Calculated properties

Crystal & Symmetry & Theory & Cohesive-energy deficit in the random-phase approximation (RPA) [eV atom⁻¹] \\
\hline
NiAs-type MgTe & - & derived from diffusion Monte Carlo on cohesion (with LDA's fixed nodes) and from the RPA on formation and cohesion (on r²SCAN's orbitals) & 0.15 \\
antifluorite Be2C & - & derived from diffusion Monte Carlo on cohesion (with LDA's fixed nodes) and from the RPA on formation and cohesion (on r²SCAN's orbitals) & 0.19 \\
C16TeS2 & No. 1 & derived from diffusion Monte Carlo on cohesion (with LDA's fixed nodes) and from the RPA on formation and cohesion (on r²SCAN's orbitals) & 0.46 \\
PH4Br & No. 129 & derived from diffusion Monte Carlo on cohesion (with LDA's fixed nodes) and from the RPA on formation and cohesion (on r²SCAN's orbitals) & 0.09 \\
BeSeO4 & I-4 & derived from diffusion Monte Carlo on cohesion (with LDA's fixed nodes) and from the RPA on formation and cohesion (on r²SCAN's orbitals) & 0.24 \\
LiAlB4C4 & No. 186 & derived from diffusion Monte Carlo on cohesion (with LDA's fixed nodes) and from the RPA on formation and cohesion (on r²SCAN's orbitals) & 0.39 \\
BC8N & No. 9 & derived from diffusion Monte Carlo on cohesion (with LDA's fixed nodes) and from the RPA on formation and cohesion (on r²SCAN's orbitals) & 0.48 \\
B6As & No. 53 & derived from diffusion Monte Carlo on cohesion (with LDA's fixed nodes) and from the RPA on formation and cohesion (on r²SCAN's orbitals) & 0.38 \\
AlSbO4 & No. 155 & derived from diffusion Monte Carlo on cohesion (with LDA's fixed nodes) and from the RPA on formation and cohesion (on r²SCAN's orbitals) & 0.32 \\
chalcopyrite MgSiAs2 & - & derived from diffusion Monte Carlo on cohesion (with LDA's fixed nodes) and from the RPA on formation and cohesion (on r²SCAN's orbitals) & 0.13 \\
alpha-PbO2-type SiO2 & - & derived from diffusion Monte Carlo on cohesion (with LDA's fixed nodes) and from the RPA on formation and cohesion (on r²SCAN's orbitals) & 0.29 \\